DFT results

Compound & Symmetry & Theory & Remark & Maximum zone-center phonon frequency (no LO-TO splitting) [cm^-1] \\
\hline
LiSeSbS & Pm & HSE06 hybrid DFT & without LO-TO splitting & 358 \\